r²SCAN+rVV10 run on Ba3Sn2P4 (P21/c), (10-1) surface finished: surface energy = 0.56 J/m2
DFT (r2SCAN) run on titanium copper silicide Ti2CuSi2 (C2/m), (112) facet finished: surface energy = 1.88 J/m2
r²SCAN+rVV10 run on barium indium selenide BaIn4Se7 (Pmn21), (201) facet (remark: perhaps lowered by a distortion) finished: surface energy = 0.59 J/m2
DFT (r2SCAN) run on intermetallic MnCo3Ga4(103) (P4/mmm) finished: surface energy = 1.58 J/m2
DFT (r2SCAN) run on intermetallic Ti2Cu(105) (I4/mmm) finished: surface energy = 2.19 J/m2
r²SCAN+rVV10 run on As2Se2S(40-1) (C2/m) finished: surface energy = 0.27 J/m2
r²SCAN+rVV10 run on thulium indium antimonide Tm10In3Sb3 (P-62m), (11-22) facet finished: surface energy = 1.30 J/m2
DFT (r2SCAN) run on Li2BaMgP2O8(0001) (P-3) finished: surface energy = 0.71 J/m2
DFT (r2SCAN) run on Cu2B2Se3S(210) (C2) finished: surface energy = 0.39 J/m2
DFT (r2SCAN) run on Cd4OS3(230) (Pmn21) finished: surface energy = 0.48 J/m2
DFT (r2SCAN) run on CdGa4As4Se (R3m), (11-26) surface finished: surface energy = 0.71 J/m2
DFT (r2SCAN) run on Zr2NiAl3 (R-3m), (10-14) surface finished: surface energy = 2.04 J/m2